When the reaction Mo(CO)5* → Mo(CO)4* + CO* on Mo(111) is calculated with rev-vdW-DF2 (remark: this method puts whole depositions too far uphill), the ΔE_rxn (species adsorbed separately) is -0.93 eV. We ran r²SCAN+rVV10//rev-vdW-DF2 on the reaction Ru(CH2CHCHCH2)* + O* → Ru* + CH2CHCHCH2O* on Ru(10-11) (remark: this method puts whole depositions too far uphill) and found that its ΔE_rxn (species adsorbed separately) is 0.70 eV. When the reaction O-H* + (O)2Zr(C5H5)(NMe2)* → (O)3Zr(C5H5)* + HNMe2 (later ligand exchange; following O-H* + ZrCp(NMe2)3 → O-Zr(C5H5)(NMe2)2* + HNMe2 and then O-H* + O-Zr(C5H5)(NMe2)2* → (O)2Zr(C5H5)(NMe2)* + HNMe2; the grafted Zr is bonded to two O of the surface) on amorphous SiO2 with 4.1 OH per nm² (1.45 nm² cell) is calculated with RPBE//r²SCAN+rVV10 (remark: not checked against measurements; may be largely strain; one patch of a glass that a learned potential made), the reaction energy including product desorption is -0.17 eV, the surface reaction energy excluding product desorption is 0.04 eV and the product desorption energy is -0.22 eV. When the reaction [C6H5N]H* + HfCp(NMe2)3 → [C6H5N]Hf(C5H5)(NMe2)2* + HNMe2 (HfCp(NMe2)3 = (cyclopentadienyl)tris(dimethylamido)hafnium) at a full inhibitor layer of aniline (bound by aniline + OH* → C6H6N* + H2O; 4.2 per nm²), less one molecule per cell, on amorphous HfO2 with 6.7×10¹⁴ OH/cm² (1.19 nm² cell) is calculated with ωB97M-V//r²SCAN+rVV10 (remark: not checked against measurements; one patch of a glass that a learned potential made; the separated products may be too high), the overall reaction energy, separated reactants to separated products is -0.23 eV. When the Cl-transfer step from adsorbed AlHCl to the Rh(111) surface, AlHCl* → AlH* + Cl* is calculated with rev-vdW-DF2 (remark: this method puts whole depositions too far uphill; a bond is so stretched that an adsorbate may be little more than its pieces), the ΔE_rxn (species adsorbed separately) is 0.61 eV. We ran r²SCAN+rVV10//rev-vdW-DF2 on the reaction HI* + Br* → HBr* + I* on W(110) (remark: not checked against measurements) and found that its ΔE_rxn (species adsorbed separately) is 0.14 eV. We ran r²SCAN+rVV10//rev-vdW-DF2 on CHOH* → HCO* + H* on the Al-terminated Al3Ta(110) surface (remark: not checked against measurements) and found that its ΔE_rxn (species adsorbed separately) is -0.13 eV. When the bond-scission step acac(ad) → CH3C(O)CHC(CH2)O(ad) + H(ad) on the Cu(111) facet (acac: acetylacetonate) is calculated with rev-vdW-DF2 (remark: not checked against measurements), the ΔE_rxn (species adsorbed separately) is 0.44 eV.